Simulation summary

At the r2SCAN level, Ho5CuBi3 (P63/mcm) (remark: 4f moments left out; the magnetic order is undecided) shows a net magnetic moment of 0.00 μB per atom.
At the PBEsol level, Ge4 Li5 (Amm2) shows a density of 3.84 g/cm³ and a states at Fermi level of 0.30 per eV per atom.
At the r2SCAN level, In3SnN4 (P-43m) shows a density of 6.80 g/cm³, an energy above competing phases of 101 meV/atom, a cohesive energy of 3.68 eV/atom and a states at Fermi level of 0.19 per eV per atom.
At the r²SCAN with independent particles and HSE06's gap, at long wavelengths level, As11 Si2 (P2/m) (gap: HSE06, wavelength: 589, thickness: 500) shows a long-wave refractive index by independent particles of 3.66 and a long-wave birefringence by independent particles of 0.510.